gas-phase reaction MoO2Cl2 + C6H5OH → MoO2(OC6H5)Cl + HCl, second reactant: a molecular model of a phenolic hydroxyl; surface modeled: an oxidised carbon mask, or a resist / transition-state theory with Eckart tunneling on ωB97M-V//ωB97X-D3(BJ) (remark: not checked against measurements) / log10 of the per-collision reaction probability at 100 °C in the high-pressure limit -11.6 / log10 of the per-collision reaction probability at 200 °C in the high-pressure limit -10.5 / log10 of the per-collision reaction probability at 300 °C in the high-pressure limit -9.7 / log10 of the per-collision reaction probability at 400 °C in the high-pressure limit -9.2
H/Si(111) at a coverage of one H on every top-layer Si atom, etch step (*Si)3Si• + SF4(g) → (*Si)3SiF + SF3(g) (the dangling bond taking F from SF4), lateral cell size: 1.15 nm² / HSE06-D3(BJ)//r2SCAN+rVV10 with a CCSD(T) cluster correction (remark: not checked against measurements) / ΔE_ads prior to reaction (< 0 when bound) -0.23 eV
zinc-blende carborundum, interstitial N atom (Nᵢ), 3C polytype, charge +2, spin 1/2, about C2v symmetry, nucleus: Si with 4 C at 1.86 to 1.89 Å, 5.3 Å from the atom with the most spin, mean of 4 alike / hybrid DFT (HSE06) (remark: the isotropic part lacks core polarization) / A_iso(²⁹Si) -5.67 MHz / b(²⁹Si) (A∥ = a + 2b) -1.01 MHz
Ru(CO)₄ adsorbed on H-precovered Ru(0001) with 3.9 H atoms per nm², periodic surface cell of 1.02 square nanometres / optB88-vdW//rev-vdW-DF2 (remark: the same calculation in rev-vdW-DF2 missed its lab check on clean surfaces; a ligand is bound by another atom than usual; an adsorbed state may be short-lived; it may split as it lands; the search may have missed a lower arrangement of the layer) / adsorption energy penalty vs. the clean surface (positive = weaker binding) 0.06 eV
SiO₂(101) (α-cristobalite, single SiOH: 4.9 nm⁻²), Cl atom (bonded to Zn; accepting an H bond from O; one of 2 alike) of intact adsorbed ZnCl2, adsorbed at an areal density of 0.61/nm² / r2SCAN ΔSCF on r2SCAN+rVV10 geometries (remark: not checked against measurements) / Cl 2p3/2 core-level shift (CLS) from the line of Cl bound to Zn in gas-phase ZnCl₂ -1.74 eV / initial-state component of the Cl 2p3/2 binding energy shift with respect to Cl bound to Zn in gaseous ZnCl₂ -0.93 eV / final-state contribution to the Cl 2p3/2 core-level shift relative to Cl bonded to Zn in gas-phase ZnCl₂ -0.81 eV
iridium dioxide (IrO₂) (space group No. 136), Cu in solid solution, rich limits from the elemental reference phases or the onset of spontaneous vacancy formation, neglecting secondary compound phases / DFT (r2SCAN) (remark: not checked against measurements; a structure wasn't relaxed in its final electronic state; this route is in doubt) / equilibrium interstitial diffusion activation energy Q in the Ir-rich limit, measured from its lowest-energy site 1.91 eV / equilibrium interstitial diffusion activation energy Q in the O-rich limit, measured from its lowest-energy site 4.76 eV
amorphous multicomponent oxide with In, Ga and Zn cations in a mole ratio of 2:3:1, Ga atom (bonded to 4 O; 3.17 Å from the defect) at interstitial H (charge +1; as a hydroxyl; nearest metals Ga at 2.4 Å, In at 2.6 Å, In at 2.9 Å, Zn at 3.0 Å and Ga at 3.1 Å) / DFT (r2SCAN) (remark: not checked against measurements; a learned potential made the glass; includes a lasting rearrangement of the glass; without the cell's charged background, about 0.2 eV higher per unit of positive charge; with the core hole its sign may differ) / initial-state gallium 1s core-electron binding energy minus its mean value in the film without defects 0.16 eV / initial-state ΔBE(Ga 1s) vs. the same atom without the defect -0.13 eV
tetragonal Nb₄N₃ / rev-vdW-DF2 (remark: not checked against measurements) / Gibbs energy of formation, harmonic approximation, 200 °C, N₂ pressure 1 bar, from solid Nb -0.939 eV/atom / Gibbs energy of formation, harmonic approximation, 300 °C, N₂ pressure 1 bar, from solid Nb -0.898 eV/atom / Gibbs energy of formation, harmonic approximation, 400 °C, N₂ pressure 1 bar, from solid Nb -0.857 eV/atom
clean TiO₂ anatase (101), ordered monolayer of the phosphonic acid C8H19O3P (R-PO(OH)2 → RPO3H* + H*, R = octyl, H* on a surface anion), packing density 3.45 molecules/nm², 2 per supercell / optB88-vdW on rev-vdW-DF2 geometries (remark: this kind of calculation missed its lab check; such changes were mostly too negative) / coating-induced work function change Δφ from the vacuum level shift under flat-band conditions -1.39 eV
the reaction CH3I* → CH3* + I* on Al/Ni-terminated NiAl(110) / rev-vdW-DF2 (remark: this method missed its lab check) / forward activation barrier from the adsorbed reactant 0.52 eV / ETS − E(gas-phase reactant) 0.03 eV
ligand redistribution NbF₅(g) + BCl₃(g) → NbClF₄(g) + BCl₂F(g) / transition-state theory with Eckart tunneling on PW6B95-D3(BJ)//ωB97X-D3(BJ) (remark: not checked against measurements; overstated, as the saddle lies below the reactants) / base-10 logarithm of the limiting high-pressure rate constant k∞ in cm³ molecule⁻¹ s⁻¹ at 100 °C -14.9 / base-10 logarithm of the limiting high-pressure rate constant k∞ in cm³ molecule⁻¹ s⁻¹ at 200 °C -14.8 / base-10 logarithm of the limiting high-pressure rate constant k∞ in cm³ molecule⁻¹ s⁻¹ at 300 °C -14.7 / base-10 logarithm of the limiting high-pressure rate constant k∞ in cm³ molecule⁻¹ s⁻¹ at 400 °C -14.6
Re(0001) with a terrace F coverage of 8.6 nm⁻², etch step *ReF3 + *F → ReF4(g) (the Re is an adatom, and takes F from the terrace), in-plane supercell area: 1.05 nm2 / transition-state theory on RPBE//r2SCAN+rVV10 (remark: not checked against measurements; the products lie above the transition state) / log10(k/s⁻¹) for barrier crossing at 25 °C 6.4 / log10(k/s⁻¹) for barrier crossing at 250 °C 9.2 / log10(k/s⁻¹) for barrier crossing at 600 °C 10.7
hydroxylated tetragonal SrTiO3(001), SrO-ended, with 3.3 OH that bridge two Sr and 3.3 lattice OH per nm², etch step *Sr + *OH + HCl(g) → *Sr-Cl + H2O(g) (HCl turning OH into H2O, with its Cl going to Sr), in-plane supercell area: 1.21 nm2 / rev-vdW-DF2//r2SCAN+rVV10 (remark: not checked against measurements; a better way to the gas may need less; the surface is metastable, as it has a lower form) / desorption energy (E_des) of the gas-phase product 1.13 eV
MnP-type RhSi(011) slab with one In-for-Si substitution 1.4 Å from its Si-terminated surface, shortest axis b, longest axis c, indium relaxes out of the lattice site / r2SCAN+rVV10 on rescaled rev-vdW-DF2 geometries (remark: the same calculation in rev-vdW-DF2 missed its lab check on pure metals) / substitutional impurity formation energy (μ_In set by gaseous InH₃ minus 3/2 H₂, μ_Si by bulk solid Si) -0.34 eV / E_seg (vs. equivalent site 4.2 Å deep, negative when this site is preferred) -0.40 eV
interstitial H in amorphous In-Ga-Zn oxide (In:Ga:Zn = 2:1:2), 161-atom sample no. 6 / HISS + transition-state theory with r2SCAN prefactors (remark: a learned potential made the glass; the activation energy is too high, to judge by measurements) / log10 D (cm²/s) at 100 °C, q = +1 -21.5 / log10 D (cm²/s) at 200 °C, q = +1 -17.3 / log10 D (cm²/s) at 300 °C, q = +1 -14.6 / log10 D (cm²/s) at 400 °C, q = +1 -12.6
clean TiN(100) surface, reaction Et2S → C4H9S* + H* (by C-H scission, on the surface's metal atoms; Et2S = diethyl sulfide), 1.16 nm² periodic slab model / rev-vdW-DF2//r2SCAN+rVV10 (remark: r2SCAN+rVV10 missed its lab check on barriers) / transition-state energy relative to the adsorbed state 1.65 eV / apparent barrier (transition state vs. separated reactants) 0.71 eV